Formula	Symmetry	System	Functional	Density of states within about 0.4 eV of the Fermi level [states/eV per atom]
rhombohedral Ti3VWC5	R3m	B_C (site 4 of 5), 1 in 20	DFT-HSE06	0.218
tetragonal MgGa6Al	P4/mmm	-	DFT-PBEsol	0.379